First-principles data

crystal	space group	system	method	remark	result
F6ScV	Fm-3m	neutral point defect Vac_F, 32 atoms/cell	r2SCAN	-	net spin moment of the cell 9 μB; largest spin moment on one atom 1.960 μB
Na3TeH	P63/mmc	P substituting for Te, 1 in 6	mBJ	-	net spin moment of the cell 1 μB; largest spin moment on one atom 0.380 μB
O2SrZn	Pna2_1	point defect N_O (site 1 of 2), 1 out of 16	GAM	-	net spin moment of the cell 1 μB; largest spin moment on one atom 0.601 μB
h-InO3Y	-	point defect Ta_Y (site 2 of 2), 1 out of 6	MN15-L	doubtful: the moment doesn't fit the electron count, so bands are partly filled on this k-mesh	net spin moment of the cell 1.875 μB; largest spin moment on one atom 0.122 μB
Sc5InN6	Pmmm	neutral N interstitial, 48-atom cell	r2SCAN+D3(BJ)	-	net spin moment of the cell 1 μB; largest spin moment on one atom 0.195 μB
Cr4MgMnSe8	F-43m	neutral point defect V_Cr, 28 atoms/cell	MS1	-	net spin moment of the cell 28 μB; largest spin moment on one atom 4.291 μB
ordered W0.25Mo0.75	Fm-3m	point defect Mn_Mo (next to 8 Mo), 1 out of 24	SCAN+rVV10	doubtful: the moment doesn't fit the electron count, so bands are partly filled on this k-mesh	net spin moment of the cell 3.223 μB; largest spin moment on one atom 3.433 μB
elpasolite Cl6Cs2LaNa	-	neutral point defect V_Cs, 30 atoms/cell	r2SCAN	doubtful: the moment doesn't fit the electron count, so bands are partly filled on this k-mesh	net spin moment of the cell 0.863 μB; largest spin moment on one atom 0.063 μB
Al4Ga3N7	C2/m	point defect Hg_Al (site 2 of 2), 1 out of 16	LDA	doubtful: the moment doesn't fit the electron count, so bands are partly filled on this k-mesh	net spin moment of the cell 0.823 μB; largest spin moment on one atom 0.125 μB
Cd2SnO4	Pbam	Li substituting for Cd, 1 in 8	r2SCAN+rVV10	-	net spin moment of the cell 1 μB; largest spin moment on one atom 0.184 μB
Cl2FHSr2	P-4m2	neutral point defect V_Sr, 24 atoms/cell	r2SCAN	-	net spin moment of the cell 2 μB; largest spin moment on one atom 0.806 μB
NbCo4Ni	F-43m	neutral Nb-on-Ni antisite, 24-atom cell	r2SCAN	doubtful	net spin moment of the cell 25.68 μB